Calculated properties

r²SCAN gives Ag2 Se4 Si1 Zn1 (I-4) an ε_elec from r2SCAN of 7.04.
r²SCAN gives TlSrF5 (C2/c) an ε_elec from r2SCAN of 2.78.
r²SCAN gives the sodium gallium tin nitride NaGaSn₂N₄ (I-42m) an ε_elec from r2SCAN of 6.51.
r²SCAN predicts that C2 Ca3 F5 La1 N4 (Cm) has an ε_elec from r2SCAN of 3.11.